First-principles data

Task: estimate the r²SCAN result for Sr<sub>3</sub>ScSn<sub>2</sub>O<sub>9</sub> (P-3m1, trigonal) (remark: metallic, and in good metals electrons carry most of the heat).
Answer: B/G ratio 1.84, longitudinal sound velocity v<sub>L</sub> 6.86 km s⁻¹, S-wave velocity V<sub>S</sub> 3.85 km s⁻¹, average speed of sound 4.29 km s⁻¹, T<sub>D</sub> 535 K and glass limit of κ<sub>lat</sub> 1.4 W/(m·K)

Q: What does r2SCAN shifted to the HSE06 gap give for LiZn2GaSe4 (I-42m)?
A: The theoretical E<sub>onset</sub> − E<sub>g</sub> is 0.07 eV, the direct absorption onset at α = 10 μm⁻¹ is 3.71 eV, the optical absorption coefficient for vertical transitions at a wavelength of 589 nm is 0.00 per μm and the η<sub>max</sub> of an ideal 0.5 μm thick solar cell (direct transitions only) is 6.8 %.

Q: What does r2SCAN+rVV10 give for SnTe (stannous telluride) (P6<sub>3</sub>/mmc, hexagonal)?
A: The unscreened plasma energy of the conduction electrons is 2.50 eV, the minimum Drude plasma frequency over polarization directions is 2.03 eV, the lowest plasmon energy ħω_pl is 14.44 eV, the interband absorption onset energy is 0.79 eV, the total solar absorptance of an opaque surface is 43 % and the T<sub>vis</sub> of a 10 nm film is 9 %.

Q: What does r²SCAN give for scheelite-type strontium chromate(VI)?
A: The electron DOS effective mass is 2.7 m₀, the effective conduction band density of states (300 K) is 1.1e+20 cm^-3, the spacing of the two lowest CBs is 0.07 eV, the effective mass of holes is 4.1 m₀, the hole DOS mass m<sub>dh</sub> is 8.7 m₀ and the valence band effective density of states N<sub>v</sub> at 300 K is 6.5e+20 cm^-3.